Calculated properties

Q: What does r2SCAN give for V5CoSi2 [P-4m2, no. 115]?
A: The DOS within ~0.2 eV of E_F is 0.723 states/eV per atom.

Q: What does mBEEF give for YLu2Au3 [P4/mmm]?
A: The DOS within ~0.2 eV of E_F is 0.482 states/eV per atom.

Task: estimate the mBEEF result for La2Ru4GeSb3 [P-4m2, no. 115] (remark: doubtful).
Answer: DOS within ~0.2 eV of E_F 0.709 states/eV per atom

Q: What does PBEsol give for PdCu2Si [Amm2, no. 38]?
A: The DOS within ~0.2 eV of E_F is 0.326 states/eV per atom and the energy relative to the I4/mmm phase is 14.96 meV atom⁻¹.

Q: What does r2SCAN give for LaRu2Si [Cmcm] (at 4 GPa)?
A: The DOS within ~0.2 eV of E_F is 0.552 states/eV per atom.

Task: estimate the PBEsol result for B19 MoPt.
Answer: DOS within ~0.2 eV of E_F 0.737 states/eV per atom and avg. Fermi velocity v_F 3.722 10⁵ m/s

Task: estimate the vdW-DF3-opt2 result for Ba2Au5Sb2As [P-4m2, no. 115] (remark: doubtful).
Answer: DOS within ~0.2 eV of E_F 0.287 states/eV per atom

Task: estimate the optB86b-vdW result for Hf3NiRh2 [P4/mmm].
Answer: DOS within ~0.2 eV of E_F 0.907 states/eV per atom

Task: estimate the r2SCAN+SOC result for W3Si2 [P4/mbm, no. 127] (under biaxial strain of +1% in the (001) plane).
Answer: DOS within ~0.2 eV of E_F 0.478 states/eV per atom, ΔE vs. the undeformed cell 3.026 meV atom⁻¹ and mean in-plane stress (negative in compression) 3.246 GPa

Q: What does optB88-vdW give for CaSc2Zn6 [P6/mmm, no. 191]?
A: The DOS within ~0.2 eV of E_F is 0.602 states/eV per atom.

Q: What does SOGGA give for Ca2Rh3Zn [R-3m] (+2% uniaxial strain along [0001], other dimensions held)?
A: The DOS within ~0.2 eV of E_F is 0.977 states/eV per atom, the ΔE vs. the undeformed cell is 3.943 meV atom⁻¹ and the stress along the uniaxial loading direction (positive for tension) is 3.761 GPa.

Task: estimate the HSE06 result for Ti4FeAl2O [P-3m1].
Answer: DOS within ~0.2 eV of E_F 0.370 states/eV per atom